{"formula": "HRhS2", "sg": "#31", "case": "ultrathin sheet, 1 layer", "xc": "r2SCAN+D3(BJ)", "CBM depth below vacuum [eV]": 4.83}
{"formula": "Zr4CrZn3", "sg": "#123", "case": "(110) surface, 6.9 Å film", "xc": "HISS", "density of states N(E) averaged over approximately EF ± 0.2 eV [states/eV per atom]": 0.370, "electron spin polarization in an energy window around EF [%]": 17.14, "largest atomic spin magnetic moment [μB]": 3.670}
{"formula": "Ba3ZrRu2O9", "sg": "#194", "case": "ruthenium-site tin (Sn(Ru)), 1 in 4", "xc": "DFT (PBEsol)", "density of states N(E) averaged over approximately EF ± 0.4 eV [states/eV per atom]": 0.436}
{"formula": "V3Al", "sg": "#223", "experiment": "a = 4.85 Å (A15)", "xc": "DFT (r2SCAN)", "lattice parameter a [Å]": 4.782}
{"formula": "In3P2Sb", "sg": "#36", "xc": "vdW-DF3-opt2", "theoretical electronic band gap [eV]": 0.00}
{"formula": "Mo5Al3", "sg": "#15", "case": "molybdenum-site titanium (Ti(Mo)) (14-fold site), 1 in 20", "xc": "DFT (PBEsol)", "lattice parameter a [Å]": 11.04, "lattice parameter b [Å]": 9.875, "c-axis length [Å]": 4.939, "average nearest-neighbor distance at the 14-coordinate dopant site [Å]": 2.828, "change in average atomic volume [%]": 0.060}
{"formula": "HfPt2S3Se3", "sg": "Cm", "case": "sheet, 3 layers", "xc": "r2SCAN+rVV10", "theoretical direct band gap [eV]": 0.839}
{"formula": "AlAsSiS", "sg": "P3m1", "case": "sheet, 1 layer", "xc": "rVV10", "ΔEf [eV/atom]": -0.48}
{"formula": "Pb3CdTe4", "sg": "#166", "case": "(11-20) surface, 6.7 Å film", "xc": "hybrid DFT (HSE06)", "theoretical electronic band gap [eV]": 0.90}
{"formula": "ordered Hf0.8Zr0.2S1.6Te0.4", "case": "sulfur-site phosphorus (P(S)) (site 2 of 4) in a sheet, 1 in 24", "xc": "DFT (PBEsol)", "remark": "doubtful", "electron work function [eV]": 5.35}
{"formula": "HfAuIn", "sg": "#139", "case": "(110) surface, 7.2 Å film", "xc": "hybrid DFT (HSE06)", "remark": "doubtful: it includes the strain energy of another functional's geometry", "γ_surf [J m⁻²]": 1.22}
{"formula": "Ag6Al", "sg": "#12", "case": "(001) surface, 6.3 Å film", "xc": "hybrid DFT (HSE06)", "remark": "doubtful: it includes the strain energy of another functional's geometry", "γ_surf [J m⁻²]": 0.97}
{"formula": "Pb5CdSe3Te3", "sg": "Pmm2", "case": "Sb substituting for Pb (site 3 of 5), 1 in 10", "xc": "DFT (PBEsol)", "substitution energy E_sub [eV]": 0.92}
{"formula": "ordered Mg0.4Cd0.6S0.8Te0.2", "sg": "#160", "xc": "DFT (r2SCAN)", "volume [Å³/atom]": 26.3}
{"formula": "NbVB", "sg": "#139", "case": "(001) surface, 19.5 Å film", "xc": "hybrid DFT (HSE06)", "theoretical electronic band gap [eV]": 0.00}
{"formula": "Ti5Co", "sg": "#194", "case": "(10-10) surface, 14.1 Å film", "xc": "MEAM (force field)", "γ_surf [J m⁻²]": 2.53}
{"formula": "SrRhCoO6", "sg": "P312", "case": "neutral Co interstitial, 27-atom cell, from the pure elements", "xc": "DFT (r2SCAN)", "defect formation energy [eV]": -4.13}
{"formula": "Ru3Ir2Co5", "sg": "#156", "xc": "DFT (r2SCAN)", "density of states N(E) averaged over approximately EF ± 0.4 eV [states/eV per atom]": 0.923, "electron spin polarization in an energy window around EF [%]": -25.81, "largest atomic spin magnetic moment [μB]": 1.966}
{"formula": "CoCu3Al6", "sg": "#156", "case": "(11-20) surface, 8.1 Å film", "xc": "DFT (r2SCAN)", "electron work function [eV]": 4.67}
{"formula": "HfV2WO10", "sg": "#75", "case": "neutral missing vanadium atom (Va(V)), 28-atom cell", "xc": "DFT (r2SCAN)", "theoretical energy of the lowest unoccupied state relative to the highest occupied state [eV]": 0.000}
{"formula": "Fe5Ag2Pt2Ni", "sg": "Pmm2", "xc": "PET-OMat-S (machine-learned potential)", "Debye temperature from elastic wave velocities [K]": 375.9}
{"formula": "MnAu4Ag", "sg": "P4/mmm", "xc": "AM05", "remark": "not the ground state", "density of states N(E) averaged over approximately EF ± 0.4 eV [states/eV per atom]": 0.359, "electron spin polarization in an energy window around EF [%]": -24.46, "largest atomic spin magnetic moment [μB]": 3.986}
{"formula": "Pt4Cu5Ge", "sg": "#2", "case": "neutral missing platinum atom (V(Pt)) (next to 8 Cu, 1 Ge and 3 Pt), 30-atom cell", "xc": "DFT (PBEsol)", "density of states N(E) averaged over approximately EF ± 0.4 eV [states/eV per atom]": 0.364}
{"formula": "BaCuSi", "sg": "#198", "case": "(001) surface, 13.1 Å film", "xc": "DFT (PBEsol)", "electron work function [eV]": 3.03}
{"formula": "BaLaTe2", "sg": "R-3m", "case": "(11-20) surface, 11.6 Å film", "xc": "hybrid DFT (HSE06)", "electron work function [eV]": 2.28}
{"formula": "In3Ga3N4As2", "sg": "Cm", "case": "neutral In vacancy (next to 1 As and 3 N), 36-atom cell, from the pure elements", "xc": "hybrid DFT (HSE06)", "remark": "doubtful: it includes the strain energy of another functional's geometry", "defect formation energy [eV]": 0.34}
{"formula": "UIrAl", "sg": "#189", "case": "(10-10) surface, 11.8 Å film", "xc": "DFT (r2SCAN)", "net magnetization [μB per atom]": 0.76}
{"formula": "V4C2PS", "sg": "P-6m2", "case": "neutral S-on-C antisite, 32-atom cell", "xc": "DFT (PBEsol)", "density of states N(E) averaged over approximately EF ± 0.4 eV [states/eV per atom]": 0.640}
{"formula": "TaPt2SSe5", "sg": "P3m1", "case": "Sb substituting for S, 1 in 4", "xc": "HSE06+D3(BJ)", "density of states N(E) averaged over approximately EF ± 0.4 eV [states/eV per atom]": 0.214}
{"formula": "ordered W1.5Mo1.5Al", "sg": "#155", "case": "neutral missing tungsten atom (V(W)), 32-atom cell", "xc": "OFR2", "density of states N(E) averaged over approximately EF ± 0.4 eV [states/eV per atom]": 0.525}
{"formula": "CdHg2S3", "sg": "I-4m2", "xc": "DFT (PBEsol)", "volume [Å³/atom]": 25.1}
{"formula": "DyTi2Ga4", "sg": "#139", "experiment": "a = 6.717, c = 5.482 Å (YbMo2Al4 type)", "xc": "DFT (PBEsol)", "lattice parameter a [Å]": 6.677, "c-axis length [Å]": 5.382, "theoretical density [g cm⁻³]": 7.433, "average nearest-neighbor distance [Å]": 2.682, "mean separation ⟨d⟩ between gallium and its 9 closest neighbors [Å]": 2.769}